Simulation summary

Calculations on C<sub>2</sub>CaK<sub>2</sub>O<sub>6</sub> [R-3m, no. 166] (T = 300 K) with r²SCAN yield a frequency below which heat is carried (90%) of 204 cm-1.
With r²SCAN, we obtain for BaYFe2O5 [P4/mmm] a Curie Weiss temperature of -145 K.
Calculations on Si replacing Al (SiAl) in AgAlO<sub>2</sub> (silver aluminate) [Pna2<sub>1</sub>, no. 33] (in equilibrium with the competing phases the host would decompose into) with r²SCAN with HSE06 band edges (remark: further charges may be stable) yield a formation energy with Fermi level in mid gap of -0.14 eV.
With r²SCAN+rVV10, we obtain for HgNa<sub>2</sub>Te<sub>2</sub> [Ibam, no. 72] a quadrupole coupling size (Hg) of 49.5 MHz and a highest NQR line (Hg) of 27.9 MHz.
With r²SCAN with HSE06 band edges, we obtain for La on Ba's site in Ba4Zr3O10 [I4/mmm] (site 4e at 0 0 0.3, in the growth that favours it most) (remark: further charges may be stable) a formation energy with Fermi level at valence band top (charge +1) of -3.55 eV and a formation energy with Fermi level at valence band top (charge 0) of 1.13 eV.
With r²SCAN, we obtain for a-Sc<sub>0.7</sub>Nb<sub>0.3</sub>O<sub>1.8</sub> on Si (remark: a learned potential made the glass; this method failed its lab check) an insulator density of 4.023 g/cm³ and an insulator's optical permittivity of 4.321.
With r²SCAN, we obtain for primitive tetragonal B<sub>4</sub>Rh<sub>4</sub>Y a permittivity at 633 nm (ε1) of 0.12.
Calculations on Cu3Mo2O9 [P-1] (at 300 K) with r²SCAN yield a four phonon percent of heat carrying phonons scattering of 15 and a tunnelling percent of conductivity of 38.
With r²SCAN, we obtain for PrSO5H [P21/c, #14] (temperature: 300 K) a four phonon percent of heat carrying phonons scattering of 9 and a tunnelling percent of conductivity of 13.
With r²SCAN, we obtain for Au<sub>2</sub>CaMg<sub>2</sub> [I4/mmm, no. 139] a field gradient's asymmetry (Au) of 0.00, a quadrupole coupling size (Au) of 264 MHz and a highest NQR line (Au) of 132 MHz.
With r²SCAN, we obtain for Au<sub>2</sub>Pt<sub>5</sub>Zr [Fmmm, no. 69] a quadrupole coupling size (Au) of 81.9 MHz and a highest NQR line (Au) of 41.4 MHz.
With HSE06 + SOC, we obtain for an Al<sub>0.5625</sub>Ga<sub>0.4375</sub>N/In<sub>0.1875</sub>Al<sub>0.8125</sub>N heterostructure on GaN(0001) (remark: the electron barrier from the first layer into the second missed its lab check) a calculated second layer's gap of 3.908 eV.
With r²SCAN + SOC, we obtain for Zr3MnN [Cmcm] an orbital moments (spins along b, Mn) of -0.003 μB and an orbital moments (spins along c, Mn) of 0.000 μB.
With r²SCAN, we obtain for La2HfPt4Si3 [P-4m2] a field gradient Vzz (Hf) of 18.6 ×10²¹ V/m².
With r²SCAN, we obtain for AuInSr [P-6m2, no. 187] a lowest plasmon of 2.18 eV and a width of clear window above plasmon of 0.00 eV.
With r²SCAN, we obtain for Ir<sub>4</sub>MgSnZn<sub>2</sub> [P4/mmm, no. 123] a field gradient Vzz (Ir) of 2.83 ×10²¹ V/m² and a field gradient's asymmetry (Ir) of 0.39.
Calculations on CrMoNi<sub>6</sub> [Fmmm, no. 69] with r²SCAN + SOC yield a magnetic anisotropy constant of 0.29 MJ/m³ and a magnetic anisotropy energy of 0.16 meV per magnetic atom.
With r²SCAN + SOC, we obtain for FeGeHf [P4/nmm, no. 129] a magnetic anisotropy constant of -1.27 MJ/m³ and a magnetic anisotropy energy of -0.38 meV per magnetic atom.
Calculations on As<sub>2</sub>CePu [P4/mmm, no. 123] with r²SCAN+rVV10 yield a mean Bader charge (Ce) of 1.63 e, a mean Bader charge (Pu) of 1.55 e and a mean Bader charge (As) of -1.59 e.
With r²SCAN, we obtain for iridium-193 Mössbauer spectra of Al<sub>6</sub>Fe<sub>5</sub>Ir [Cmmm, no. 65] a quadrupole splitting (Ir) of 3.61 mm/s, a field gradient Vzz (Ir) of 22.9 ×10²¹ V/m² and a field gradient's asymmetry (Ir) of 0.35.
Calculations on ZrSe<sub>2</sub> (zirconium diselenide) [P6<sub>3</sub>mc, no. 186] (T = 300 K) with r²SCAN+rVV10 yield a four phonon percent of heat carrying phonons scattering of 7 and a tunnelling percent of conductivity of 1.
Calculations on tetragonal yttrium dicarbide [I4/mmm, no. 139] (T = 300 K) with r²SCAN yield a four phonon percent of heat carrying phonons scattering of 35 and a tunnelling percent of conductivity of 0.00.
With r²SCAN, we obtain for iridium-193 Mössbauer spectra of AuIrSe<sub>2</sub> [R-3m, no. 166] a quadrupole splitting (Ir) of 2.16 mm/s, a field gradient Vzz (Ir) of 14.0 ×10²¹ V/m² and a field gradient's asymmetry (Ir) of 0.00.
Calculations on GeLa<sub>6</sub>N<sub>4</sub> [Cmcm, no. 63] with r²SCAN yield a field gradient Vzz (Ge) of 6.46 ×10²¹ V/m², a field gradient's asymmetry (Ge) of 0.32, a quadrupole coupling size (Ge) of 30.6 MHz and a highest NQR line (Ge) of 5.06 MHz.